Formula	Space group	System	Method	Remark	Result
fluorinated monoclinic ZrO2(-111), with 18.0 F per nm²	-	band of the Zr-F stretch of F bonded to Zr (6 modes per cell), 1.3 nm² cell	DFT-PBEsol	such values missed their lab check in r2SCAN+rVV10	intensity-weighted ⟨ν̃_harm⟩ 650 cm⁻¹
monoclinic Al3YN4	Cm	substitutional magnesium on the aluminum site (Mg(Al)), an ordered alloy, on the 2a site with 4 N neighbours at a mean 1.95 Å	DD-RSH-CAM	this method missed its lab check	(-1/+1) defect level above the top of the valence band 1.24 eV; (-1/+1) defect level below the bottom of the conduction band 3.03 eV
Al	Fm-3m	under a constant hydrostatic pressure of 8 GPa, in tension along [111], other stresses relaxed, stress and strain counted from the hydrostatic state	DFT-PBEsol	-	Cauchy stress at 1% tensile strain 1.43 GPa; Cauchy stress at 2.5% tensile strain 3.41 GPa; Cauchy stress at 5% tensile strain 6.37 GPa; Cauchy stress at 7.5% tensile strain 8.99 GPa; Cauchy stress at 10% tensile strain 11.3 GPa; Cauchy stress at 12.5% tensile strain 13.2 GPa
B2Br4(g) + e⁻ → BBr2⁻(g) + BBr2(g)	-	parent molecule: diboron tetrabromide	ωB97M-V//ωB97X-D3(BJ)	not checked against measurements	minimum energy thermochemically required for the reaction at 0 K 2.74 eV
the gas-phase dissociative ionization e⁻ + SiHMe(OEt) → SiHMe + OEt⁺ (rearranged) + 2 e⁻	-	-	B2GP-PLYP-D3(BJ)//ωB97X-D3(BJ)	not checked against measurements	minimum energy thermochemically required for the reaction at 0 K 10.13 eV
bare Cu(111) surface against an AlN(0001) surface with mixed NH2/NH3 termination, three NH2 for every NH3 on the top Al atoms	-	initial uptake of trichloro(cyclopentadienyl)hafnium with no inhibitor, precursor at 10 Pa	transition-state theory on rev-vdW-DF2//r2SCAN+rVV10 (no better than guessing on published processes)	this method missed its lab check on sticking probabilities; first steps on ideal surfaces, not a film's selectivity; the limits are for a further step that takes 1 s or no time; this approach missed its lab check on selectivity	lower bound on the base-10 logarithm of the uptake rate on Cu(111) relative to AlN at 150 °C 5.3; lower bound on the base-10 logarithm of the uptake rate on Cu(111) relative to AlN at 250 °C 2.2; lower bound on the base-10 logarithm of the uptake rate on Cu(111) relative to AlN at 350 °C 0.2; upper bound for the uptake rate on Cu(111) relative to that on AlN, as log10, at 150 °C 14.8; upper bound for the uptake rate on Cu(111) relative to that on AlN, as log10, at 250 °C 12.8; upper bound for the uptake rate on Cu(111) relative to that on AlN, as log10, at 350 °C 11.1
a-InGaZnO4	-	O atom (bonded to 3 In and 1 Zn; 3.14 Å from the defect) at an O vacancy holding one H (charge +1; as H on metal; the missing O was bonded to 2 In and 1 Zn; nearest metals In at 2.0 Å, In at 2.2 Å, Zn at 2.6 Å, Ga at 3.4 Å and Ga at 3.6 Å)	DFT-r2SCAN	such values missed their lab check; a learned potential made the glass; includes a lasting rearrangement of the glass	¹⁷O NMR quadrupolar coupling parameter C_Q -0.97 MHz; electric field gradient asymmetry parameter 0.21
bare α-Al2O3(0001)	-	ordered monolayer of the carboxylic acid C9H18O2 (R-COOH → RCOO* + H*, R = octyl, H* on a surface anion), 2.56 molecules per nm², 1 per cell	rev-vdW-DF2	not checked against measurements	average reaction energy per adsorbate (uncoated surface and gas as reference, negative = favourable) -2.75 eV; energy change per unit area on reaction of the gas with the uncoated surface (negative if energy is released) -7.0 eV/nm²
Si(100)-(2×1), with one OH and one H on each dimer, and every OH on the same side of the row	-	O atom (in CO2; bonded to C, and to Si of the surface) of reacted CO2 (inserted into a surface Si-Si bond), coverage 0.85 per nm²	r2SCAN ΔSCF on r2SCAN+rVV10 geometries	not checked against measurements; other products may be lower	O 1s BE shift (reference: O attached to C in CO2 vapor) -4.83 eV; O 1s binding-energy shift excluding final-state relaxation, relative to O bound to C in gaseous CO2 -1.40 eV; final-state contribution to the O 1s core-level shift relative to O bonded to C in gas-phase CO2 -3.43 eV
CsCl-type NiAl Σ3 (111)[1-10] symmetric tilt boundary with Ti replacing Al	-	1.76 solute atoms per nm²	r2SCAN + Landauer transport	this method missed its lab check on pure metals' clean boundaries; may not be converged	excess specific resistance relative to the clean boundary 0.121 fΩ m²; area-specific resistance 0.821 fΩ m²; average reflection probability R 47.0 %; Landauer conductance divided by cross-sectional area 0.5728 ×10¹⁵ S/m²
F⁻ formation from gaseous GeFBr by electron-induced ion-pair dissociation, leaving GeBr⁺	-	-	ωB97M-V//ωB97X-D3(BJ)	not checked against measurements	minimum energy thermochemically required for the reaction at 0 K 9.29 eV
hcp Ru	P6_3/mmc	gallium–vacancy complex (Ga(Ru)–V(Ru)), in the lowest form on its migration path	RPBE	a rival form or path lies close; the same calculation in PBEsol missed its lab check	algebraically smallest eigenvalue of P_ij, the elastic dipole tensor (positive if the crystal expands) -6.4 eV; intermediate eigenvalue of the elastic dipole tensor (positive for lattice expansion) -6.3 eV; highest principal component of the elastic dipole tensor, P_max (positive for expansion of the host) -2.4 eV
gas-phase dissociative electron attachment e⁻ + BMe2(NHtBu) → BMe(NHtBu) + CH3⁻	-	-	PBE0-D3(BJ)//ωB97X-D3(BJ)	not checked against measurements	minimum energy thermochemically required for the reaction at 0 K 4.22 eV
α-quartz SiO2	-	substitutional mercury on the silicon site (Hg(Si)), net spin 1 μB at charge -1 and 0 μB at charge -2, in a metastable form at charge -2	DFT-HSE06	such values missed their lab check	emission linewidth at 0 K for electron capture by the -1 charge state 0.55 eV; full width at half maximum of the emission band at 0 K for hole capture at charge -2 0.56 eV
Ga-doped wurtzite Al0.75Sc0.25N with Ga on 8.33% of cation sites	-	(0001) film at -2% biaxial strain, one quasi-random Al32Sc12Ga4N48 cell, uniform polarization reversal through the layered hexagonal structure	DFT (LDA)	not checked against measurements	switching barrier E_b 426.2 meV per formula unit; E_reversed − E_initial (dopants fixed in place) 4.8 meV per formula unit
gas-phase reaction InH2(NEt2) → InH(NEt2) + H	-	-	a collision-limit estimate on CCSD(T)//PBE0-D3(BJ)	not checked against measurements	upper-limit estimate of log10(k_∞ / s⁻¹) at T = 200 °C -16.5; upper-limit estimate of log10(k_∞ / s⁻¹) at T = 300 °C -10.7; upper-limit estimate of log10(k_∞ / s⁻¹) at T = 400 °C -6.6
gas-phase dissociation Ta(vinyl)F4⁺ → Ta(vinyl)F3⁺ + F	-	-	ωB97M-V//ωB97X-D3(BJ)	not checked against measurements	ΔE_diss(0 K) 3.21 eV
6.25 cat.% Y + 3.12 cat.% Ge co-doped tetragonal Hf0.5Zr0.5O2 (P42/nmc) with compensating O vacancies on 1.56% of O sites	-	stress-free, one quasi-random Zr15Hf14Y2GeO63 cell	DFT-PBEsol	not checked against measurements	mean optical dielectric constant 5.28
a free-standing (-111) film of 6 cation layers cut from monoclinic (P21/c) HfO2	-	bare, doped with 1 Ba for Hf and 1 O vacancy per 44 Å² cell, dopants in the second cation layer	r2SCAN+rVV10	not checked against measurements; the k-mesh can miss a band edge	ionization energy (IE) on the side nearer the dopant atoms 6.21 eV; IP (far surface) 6.83 eV; depth of the conduction band minimum below the vacuum level of the face near the dopants 2.33 eV; E_EA at the face opposite the dopant side 2.95 eV; theoretical E_g (counting any surface states) 3.9 eV
CuAu-I Ga0.5Al0.5As	-	substitutional cobalt on the aluminum site (Co(Al)), an ordered alloy	r2SCAN with HSE06 band edges	less sure for a partly filled d or f shell; a charge may not be stable; this method missed its lab check	(0/+2) defect level above the top of the valence band 0.00 eV; (0/+2) defect level below the bottom of the conduction band 1.85 eV
the aqueous equilibrium [V(H2O)6]³⁺ + F⁻ ⇌ [VF(H2O)5]²⁺ + H2O	-	-	PBE0-D3(BJ)/SMD//B3LYP-D4 with no outer waters	the same calculation in ωB97M-V/SMD missed its lab check; the method's mean absolute error on like measurements is 8.8 log units	log K for binding at 25 °C 26.1
TiN(111) with θ(O) = 1 at the next N sites and θ(H) = 1/3 on top of the O	-	reaction O-H* + CoCp2 → O-Co(C5H5)* + CpH (CoCp2 = bis(cyclopentadienyl)cobalt), 0.93 nm² cell, gas at 10 Pa	transition-state theory on optB88-vdW//r2SCAN+rVV10	r2SCAN+rVV10 missed its lab check on sticking probabilities; from a constrained structure, not a true saddle; with estimated vibrations	log₁₀ of the net reaction rate per surface site (s⁻¹) at 150 °C, side reactions ignored -0.5; log₁₀ of the net reaction rate per surface site (s⁻¹) at 250 °C, side reactions ignored -0.5; log₁₀ of the net reaction rate per surface site (s⁻¹) at 350 °C, side reactions ignored -0.4; log₁₀ of the net reaction rate per surface site (s⁻¹) at 450 °C, side reactions ignored -0.4
Sr–Rh pair (neutral atoms, isolated)	-	lowest electronic state found, relative to the separate atoms	scalar-relativistic LDA	not checked against measurements	V(r = 0.7 Å) 833.7 eV; V(r = 0.8 Å) 507.1 eV; V(r = 0.9 Å) 304.7 eV; V(r = 1 Å) 183.0 eV; V(r = 1.1 Å) 110.6 eV; V(r = 1.2 Å) 66.79 eV
1L-Ga2S3 (α-In2Se3 type)	-	at +1% biaxial strain, relaxed from a polar start, fourfold metal below and sixfold above	r2SCAN+rVV10	not checked against measurements	smallest Ga-S separation for Ga atoms having 4 neighbors 2.19 Å; largest Ga-S separation within the 4-atom coordination shell of Ga 2.33 Å; smallest Ga-S separation for Ga atoms having 6 neighbors 2.37 Å; largest Ga-S separation within the 6-atom coordination shell of Ga 2.60 Å